{"compound": "SiO2(101) (α-cristobalite, 4.9 single silanols/nm²)", "system": "band of the scissor of OH2 bonded to La (one mode per cell) at the reacting site after the step La-O-H* + Hf(NMe2)4 → La-O-Hf(NMe2)3* + HNMe2 (earlier: LaCp3 binds at O-H and loses Cp as CpH, then H2O replaces the grafted group's Cp with OH, releasing CpH (twice)), cell covering 1.6 square nanometres", "method": "GGA-PBEsol", "remark": "such values missed their lab check in r2SCAN+rVV10; another conformer than in r2SCAN+rVV10; other bonds also changed, which the equation doesn't show; the product may have lower forms", "harmonic wavenumber [cm-1]": 1545}